DFT results

We ran PBE on Al2Co4NbTi in #115 (remark: doubtful: the average over energy may be far from the value at the Fermi level itself, and can even change the other way) and found that its density of states within about 0.2 eV of the Fermi level is 0.910 states/eV per atom. We ran PET-OMat-S (machine-learned potential) on ordered NiGe0.375Si0.625 in #6 (remark: without LO-TO splitting) and found that its highest zone-center phonon is 379 cm⁻¹. We ran PET-MAD-S 1.6 (machine-learned potential) on ordered In0.5Al0.5P0.5Sb0.5 in #156 and found that its shear modulus (Hill average) is 28.05 GPa, its Young's modulus (Hill average) is 72.28 GPa, its elastic constant C11 is 97.48 GPa, its elastic constant C12 is 41.23 GPa, its elastic constant C13 is 28.73 GPa and its elastic constant C33 is 120.4 GPa. When CrBSnO5 in P3121 is calculated with PBE+U, the formation energy is -2.0 eV per atom. We ran PBEsol+SOC on KLaSn2O6 in P4/mmm (+2% biaxial strain in the (110) plane) and found that its hole mass (harmonic mean over directions) is 1.693 m_e, its energy relative to the unstrained cell is 9.666 meV/atom and its mean in-plane stress, positive in tension is 5.607 GPa. When wurtzite InSb (-1% biaxial strain in the (0001) plane) is calculated with AM05, the energy relative to the unstrained cell is 2.009 meV/atom and the mean in-plane stress, positive in tension is -0.924 GPa. We ran RPBE on Si2As3PO14 in #1 (+2% biaxial strain in the (001) plane, other dimensions held) and found that its hole mass (harmonic mean over directions) is 2.557 m_e. When a sheet of In3ScBi2Sb2Te12 (-1.5% biaxial strain in its plane) is calculated with HSEsol, the theoretical smallest direct gap is 0.449 eV.